DFT results

When a sheet of InGa3TeSe3 (Cm) (1 layer) is calculated with LDA (remark: doubtful), the electron affinity is 4.46 eV.

When the (110) cubic LaAgInGa surface (F-43m) (5.0 Å thick layer) is calculated with MS-B86bl, the electron affinity is 3.18 eV.

When the (11-20) trigonal CsAgSnCl6 surface (P312) (10.2 Å thick layer) is calculated with HSE06, the electron affinity is 4.56 eV.

We ran HSE06+D3 on an ultrathin sheet of rhombohedral Al2B4N5P (R3) (2 ML) (remark: doubtful) and found that its electron affinity is 4.04 eV.

When the (001) monoclinic potassium hexabromoiridate surface (C2/m) (5.9 Å thick layer) is calculated with HSE06 (remark: doubtful), the electron affinity is 5.68 eV.

We ran HLE16 on the (010) monoclinic CaLaAgTe3 surface (P2_1/m) (8.7 Å thick layer) (remark: doubtful) and found that its electron affinity is 5.78 eV.

We ran PBEsol+D3 on a sheet of InGa3Se3S (Pm) (1 layer) and found that its electron affinity is 3.97 eV.

When the (001) monoclinic AuAlS2 surface (C2/c) (5.8 Å thick layer) is calculated with r2SCAN+SOC, the electron affinity is 3.70 eV.

When the (11-20) trigonal Pb2SnS2Se surface (P-3m1) (8.4 Å thick layer) is calculated with r2SCAN, the electron affinity is 3.30 eV.

When the (110) zinc blende beryllium polonide surface (F-43m) (8.2 Å thick layer) is calculated with HSE06, the electron affinity is 3.06 eV.

We ran PBEsol on the (100) tetragonal Rb4IrO4 surface (I4/m) (12.2 Å thick layer) (remark: not the ground state) and found that its electron affinity is 1.50 eV.

We ran PBEsol on the (10-10) surface of Be3N2 (P63/mmc) (4.9 Å film) and found that its electron affinity is 2.26 eV.

When the (100) tetragonal RbIn4I5 surface (I4/m) (10.9 Å thick layer) is calculated with TASK, the electron affinity is 1.51 eV.

When the point defect Br_Cl^0 in a sheet of ZrBrCl (36 atoms/cell) is calculated with r2SCAN+rVV10+SOC (remark: doubtful), the electron affinity is 3.09 eV.

We ran LDA on the (11-20) rhombohedral CaLa2ZrO6 surface (R-3) (11.9 Å thick layer) and found that its electron affinity is 2.27 eV.

When an ultrathin sheet of orthorhombic GST-124 (Pbam) (2 ML) is calculated with rev-vdW-DF2, the electron affinity is 4.23 eV.

When the (010) surface of Sr2SbSnP (P21/m) (4.4 Å film) is calculated with PBEsol, the electron affinity is 3.46 eV.

When the (001) tetragonal Rb2MgCl2Br2 surface (I4/mmm) (8.4 Å thick layer) is calculated with r2SCAN, the electron affinity is 1.07 eV.

We ran LDA on the (11-20) hexagonal lanthanum sulfofluoride surface (P-6m2) (12.3 Å thick layer) and found that its electron affinity is 3.66 eV.

When the (010) monoclinic Zr2N2O surface (C2/m) (8.5 Å thick layer) is calculated with LDA, the electron affinity is 3.56 eV.

When an ultrathin sheet of triclinic LiCN4H2O (P-1) (1 layer thick) is calculated with HSE12, the electron affinity is 0.70 eV.

When the (010) orthorhombic MgZn4Se4Te surface (Imm2) (8.2 Å thick layer) is calculated with r2SCAN+D4, the electron affinity is 3.57 eV.

We ran mBEEF on the (010) orthorhombic In2GaP2Sb surface (Imm2) (18.8 Å thick layer) and found that its electron affinity is 4.03 eV.

When the (11-20) rhombohedral NaInSe2 surface (R-3m) (7.9 Å thick layer) is calculated with PBEsol, the electron affinity is 3.65 eV.

When the (001) monoclinic lanthanum diselenide surface (P2_1/c) (16.8 Å thick layer) is calculated with HLE17, the electron affinity is 4.94 eV.

When a slab cut parallel to the (001) plane of Ca2CdO3 (roughly 10 Å in thickness, a {110} face of the cubic parent, outermost calcium substituted with strontium) is calculated with rMGGAC, the electron affinity is 0.93 eV.

When the (100) orthorhombic Cd2Zn3S3Se2 surface (Imm2) (7.9 Å thick layer) is calculated with WC, the electron affinity is 3.78 eV.

We ran r2SCAN+rVV10 on the (010) monoclinic Sc2AlNbO7 surface (Cm) (13.3 Å thick layer) and found that its electron affinity is 2.37 eV.

We ran r2SCAN on the (101) tetragonal K2SCl4Br2 surface (I4/m) (22.7 Å thick layer) and found that its electron affinity is 4.48 eV.

When the (110) surface of LaCoPdP2 (P4/nmm) (4.1 Å film) is calculated with HSE12 (remark: doubtful), the electron affinity is 3.28 eV.

We ran TASK on the (010) monoclinic Al4PAsSb2 surface (Cm) (10.4 Å thick layer) and found that its electron affinity is 4.08 eV.

When the (010) surface of InBiS2 (C2/m) (9.3 Å film) is calculated with r2SCAN, the electron affinity is 4.68 eV.